According to HSE06 hybrid DFT, chlorine at the selenium position (site 1 of 3) in PdGeSe$_{3}$ (C2/m) (substitution level 1/18) has a computed maximum bandgap in the neighbourhood of the Fermi energy of 1.433 eV and a computed energy gap between occupied and unoccupied states of 0.000 eV.

According to DFT (PBEsol), Ti$_{2}$ZrSiO$_{8}$ (Cmmm) has a computed maximum bandgap in the neighbourhood of the Fermi energy of 1.845 eV and a computed energy gap between occupied and unoccupied states of 1.845 eV.

According to DD-PBE0, YAcRb$_{2}$Se$_{4}$ (P2/m) has a computed maximum bandgap in the neighbourhood of the Fermi energy of 3.360 eV and a computed energy gap between occupied and unoccupied states of 3.360 eV.

At the BLYP level, monoclinic Na3ScF6 shows a computed maximum bandgap in the neighbourhood of the Fermi energy of 7.165 eV and a computed energy gap between occupied and unoccupied states of 7.165 eV.

At the DD-PBE0 level, Cd$_{5}$MgSeTe$_{5}$ (Pm) shows a computed maximum bandgap in the neighbourhood of the Fermi energy of 1.653 eV and a computed energy gap between occupied and unoccupied states of 1.653 eV.

At the r2SCAN+D3(BJ)-ATM level, a neutral germanium vacancy (site 2 of 2) in Pt$_{2}$Ti$_{2}$GeSi (R3m) (48-atom simulation cell) shows a computed maximum bandgap in the neighbourhood of the Fermi energy of 0.316 eV and a computed energy gap between occupied and unoccupied states of 0.000 eV.

According to HSEsol, LaZnSbS (R-3m) has a computed maximum bandgap in the neighbourhood of the Fermi energy of 0.261 eV and a computed energy gap between occupied and unoccupied states of 0.261 eV.

At the HSE06 hybrid DFT level, orthorhombic CoZnSnO4 (Imma, no. 74) shows a computed maximum bandgap in the neighbourhood of the Fermi energy of 2.170 eV, a computed energy gap between occupied and unoccupied states of 2.170 eV and a max. atomic spin moment m$_{s}$ of 2.686 μB.

At the B1WC level, Al$_{2}$In$_{2}$PAs$_{3}$ (P3m1) shows a computed maximum bandgap in the neighbourhood of the Fermi energy of 1.351 eV and a computed energy gap between occupied and unoccupied states of 1.351 eV.

According to HSE06 hybrid DFT, KICl$_{2}$ (C2/c) has a computed maximum bandgap in the neighbourhood of the Fermi energy of 3.412 eV and a computed energy gap between occupied and unoccupied states of 3.412 eV.

According to r2SCAN+rVV10, Sn$_{3}$ZrS$_{8}$ (P$\bar{3}$m1) has a computed maximum bandgap in the neighbourhood of the Fermi energy of 1.352 eV and a computed energy gap between occupied and unoccupied states of 1.352 eV.

According to optPBE-vdW, a neutral As vacancy (site 1 of 2) in Ga6AlP5As2 (Cm) (42-atom cell) has a computed maximum bandgap in the neighbourhood of the Fermi energy of 0.751 eV and a computed energy gap between occupied and unoccupied states of 0.000 eV.